Computed values

tetragonal germanium(IV) oxide, arsenic dopant on an oxygen site (AsO) by DD-RSH-CAM (remark: this method missed its lab check on levels) -> photoluminescence linewidth at 300 K for recombination of a valence-band hole with the defect in charge state -1 0.66 eV
the gas-phase reaction TaCl3(NH2)2 → TaCl2(NH2)2 + Cl by PBE0-D3(BJ) -> d(Ta-Cl) to the leaving ligand in the reactant 2.322 angstrom, cumulative Wiberg-Mayer bond order of the leaving ligand to the remaining fragment 0.93, relaxed force constant (1/compliance constant) of the scissile bond 209 N/m, net Bader charge on the leaving group in the reactant -0.59 e, ΔE$_{elec}$ for dissociation into unrelaxed fragments 493 kJ mol⁻¹
amorphous Si$_{3}$N$_{4}$ (NH$_{2}$: 4.3 nm⁻², NH: 4.3 nm⁻²), Cl atom (bonded to Zr; one of 4 alike) of intact adsorbed ZrCl4, θ = 0.86 nm⁻² by HSE06 ΔSCF on r2SCAN+rVV10 geometries (remark: its lab check passed, but had no case like this; one small patch, and a learned potential made the glass; the surface is metastable, as it has a lower form) -> Cl 2p3/2 BE (vs. E$_{vac}$ of the adsorbate-free surface, one-point calibration to experiment) 202.31 eV
hafnium(IV) oxide in Pca2$_{1}$, carbon dopant on an oxygen site (CO), charge +3, spin 1/2, on the O site with 4 Hf at a mean 2.18 Å, about C1 symmetry, nucleus: Hf with 6 O at 2.05 to 2.18 Å and 1 C at 2.35 Å, 2.35 Å from the atom with the most spin by HSE06 (remark: the electron may be partly the host's own) -> Voronoi atomic spin population ρ 0.056 electrons, PAW-sphere p spin population of the atom 0.002 electrons, d-projected spin magnetization within the atom's PAW sphere 0.050 electrons
reaction of Al(CH$_{3}$)$_{2}$Cl with H$_{2}$O$_{2}$ to form Al(CH$_{3}$)$_{2}$(OOH) and HCl in the gas phase by collision-limit rate theory on ωB97M-V//ωB97X-D3(BJ) (remark: this method missed its lab check on rates; no saddle was found, and the real rate may be far lower) -> upper bound on log10(reaction probability per collision) at 100 °C (high-pressure limit) -3.6, upper bound on log10(reaction probability per collision) at 200 °C (high-pressure limit) -3.1, upper bound on log10(reaction probability per collision) at 300 °C (high-pressure limit) -2.7, upper bound on log10(reaction probability per collision) at 400 °C (high-pressure limit) -2.5
C$_{2}$H$_{2}$ on Al/Ni-terminated NiAl(110) by RPBE//rev-vdW-DF2 (remark: the same calculation in rev-vdW-DF2 missed its lab check on binding energies) -> ΔG of adsorption at 200 °C and a pressure of 10 Pa, harmonic adsorbate model -0.20 eV, ΔG of adsorption at 300 °C and a pressure of 10 Pa, harmonic adsorbate model 0.06 eV, ΔG of adsorption at 400 °C and a pressure of 10 Pa, harmonic adsorbate model 0.31 eV
WSi2 in I4/mmm, Li migration by the interstitial mechanism by r2SCAN (remark: not checked against measurements) -> migration barrier within the (001) plane 2.31 eV, upper bound on the 3D migration barrier 3.31 eV
B4 zinc monoxide, chromium dopant on a zinc site (CrZn), charge +2, spin 1, about C3v symmetry, nucleus: O with 1 Cr at 1.79 Å and 3 Zn at 2.11 Å, 1.79 Å from the atom with the most spin by HSE06 -> isotropic ¹⁷O hyperfine constant A$_{iso}$ 1.06 MHz, ¹⁷O anisotropic hfi parameter (A∥ − a)/2 4.49 MHz, eQV_zz/h at the ¹⁷O nucleus -2.40 MHz, electric field gradient asymmetry parameter 0.00, Voronoi atomic spin population ρ 0.024 electrons, PAW-sphere p spin population of the atom 0.007 electrons
Al/Ta-codoped ZrO$_{2}$ in the antipolar Pbca phase, 12.5 cation% Al and 12.5 cation% Ta, relaxed lattice parameters and positions (zero stress), one Zr$_{24}$Al$_{4}$Ta$_{4}$O$_{64}$ SQS, no configurational averaging by r2SCAN+rVV10 -> crystal volume per cation-sublattice site 32.42 Å3
PtAl in P2$_{1}$3, freestanding (111) thin film (t = 0.84 nm), 12 atomic layers thick, inequivalent surfaces, Pt termination on top, cleaved 0.87 Å above the next Al plane, current in the [10-1] direction at 300 K by r2SCAN (remark: not checked against measurements) -> ballistic Landauer conductance per width 3.51 G₀/nm, G$_{ballistic}$/A 0.322 ×10¹⁵ S/m², ballistic conductance per unit area relative to bulk 1.64, relative conductivity σ/σ$_{bulk}$ (constant-τ approximation, same τ for both) 0.866
first intermediate in the aqueous cleavage of the Si-O bond of Si(OSiH3)3-OH (a cluster model of SiO2) by HF with H3O⁺, 3 further explicit waters, etchant at 1 mol/L, its parts already together, associative path; at this point: adduct by B3LYP-D4/C-PCM -> Si–O distance to the leaving group 1.706 angstrom, silicon–fluorine distance in the new bond 1.737 angstrom, bond angle between the newly attached and departing groups 88 °
H at the Σ13 (510)[001] symmetric tilt grain boundary in fcc Cu, one solute atom per 0.98 nm² by r2SCAN (remark: only its sign was checked against measurements) -> Rice-Wang change in cleavage work per impurity atom (negative when embrittling), impurity left in place on cleavage -0.38 eV, change in ideal work of separation per area, solute remaining where cleavage leaves it -0.06 J m⁻²
extra O atom at an interstitial site in a stack of amorphous HfO$_{2}$ between Ti$_{3}$AlC(001) electrodes, 9.1 Å from the electrode's outer plane at interface 1, in the amorphous HfO$_{2}$, 7.2×10¹³ per cm² by HSE06 (remark: one site in one model; includes a wider rearrangement of the stack; a lone defect's would differ; run without spin; only one void was searched; not checked against measurements) -> formation energy with E$_{F}$ at the electrode Fermi level, relative to O$_{2}$ molecules -4.46 eV
H$_{2}$S on the fluorinated (111) surface of bixbyite In$_{2}$O$_{3}$ carrying 10.1 F atoms per nm², molecular adsorbate, areal density 0.56 nm⁻² by r2SCAN+rVV10 (remark: one of several forms of this termination; a bond of the surface opens) -> surface deformation energy 0.53 eV, adsorbate distortion energy 0.04 eV, ΔE$_{int}$ of the deformed adsorbate and slab -1.73 eV, nonlocal dispersion contribution to the adsorption energy -0.21 eV, ΔE$_{ZPE}$ on adsorption 0.09 eV, highest adsorbate harmonic frequency 2612 cm^-1
Cl/NiSi(010) (atomic adlayer, Ni/Si-terminated surface, b < a < c), surface cell area 1.16 nm² by r2SCAN+rVV10//rev-vdW-DF2 (remark: not checked against measurements) -> mean reaction energy per adsorbate for forming the adlayer from Cl$_{2}$(g), at 0.9 nm⁻² -2.46 eV, mean reaction energy per adsorbate for forming the adlayer from Cl$_{2}$(g), at 3.5 nm⁻² -2.46 eV, mean reaction energy per adsorbate for forming the adlayer from Cl$_{2}$(g), at 5.2 nm⁻² -2.41 eV, mean reaction energy per adsorbate for forming the adlayer from Cl$_{2}$(g), at 6.9 nm⁻² -2.25 eV, mean reaction energy per adsorbate for forming the adlayer from Cl$_{2}$(g), at 8.7 nm⁻² -2.10 eV, mean reaction energy per adsorbate for forming the adlayer from Cl$_{2}$(g), at 10.4 nm⁻² -1.90 eV
reaction cyclo[C(C(C)(CH2))CHCC(C)CHCH]* → CH2C(C)C(CHC)CHCHCC* on Ru(10-11) by harmonic transition-state theory on RPBE//rev-vdW-DF2 -> log₁₀ of the forward rate constant k$_{f}$ (s⁻¹) at 200 °C 8.6, log₁₀ of the forward rate constant k$_{f}$ (s⁻¹) at 300 °C 9.4, log₁₀ of the forward rate constant k$_{f}$ (s⁻¹) at 400 °C 10.0, 300 °C reverse rate constant, log10(k/s⁻¹) 3.8